DFT results

NaMo2O4 (space group P-1), (001) surface by r²SCAN -> surface energy 0.60 J/m²
ordered MgSe<sub>0.5</sub>S<sub>0.5</sub> (space group #115), (201) facet by r²SCAN -> surface energy 0.76 J/m²
Pb2Re2O9 (space group I-4), (101) surface by r²SCAN (remark: perhaps lowered by a distortion) -> surface energy 0.20 J/m²
CaAlTiN3 (space group Cc), (010) surface by r²SCAN -> surface energy 1.66 J/m²
Al<sub>3</sub>Y<sub>6</sub>LiS<sub>14</sub> (space group #143), (10-11) facet by r2SCAN+rVV10 -> surface energy 0.90 J/m²
Al<sub>2</sub>Co<sub>3</sub>Ge<sub>2</sub> (space group #166), (0001) facet, without spin polarization by r²SCAN -> surface energy 0.90 J/m²
InY<sub>4</sub>N<sub>3</sub> (space group #194), (0001) facet by r²SCAN -> surface energy 1.53 J/m²
Mo<sub>3</sub>Hf<sub>2</sub>Si (space group #194), (10-11) facet by r²SCAN -> surface energy 2.56 J/m²